tetragonal CaAlSi (calcium aluminum silicide) (I4$_1$md, no. 109); rVV10 (remark: doubtful: it includes the strain energy of another functional's geometry); formation energy per atom -0.37 eV/atom
monoclinic Co-Ni compound Co$_3$Ni$_8$ (C2/m, no. 12); DFT (PBEsol); cell volume per atom 10.4 Å^3/atom
Pt5Au (P4/mmm), (110) surface, 5.9 Å film; DFT (PBEsol); surface energy 2.08 J m⁻²
trigonal SnGe$_5$ (tin germanide) (P$\bar{3}$m1, no. 164), neutral germanium vacancy defect (VGe) (site 5 of 5), in the germanium-rich limit, using a cell of 36 atoms; PET-MAD-S 1.6 (machine-learned potential); E$_{form}$ 2.71 eV